Compound & Functional & Minimum bond length from adsorbed-species carbon to surface molybdenum [Å] & Minimum bond length from adsorbed-species oxygen to surface molybdenum [Å] & Longest intra-adsorbate C-C bond length [Å] & Maximum C-O bond length within the adsorbate [Å] \\
\hline
CH$_{3}$C(O)$_{2}$CC(CH$_{2}$)O adsorbed on the Mo (111) facet & rev-vdW-DF2 & 2.16 & 1.99 & 1.53 & 1.47 \\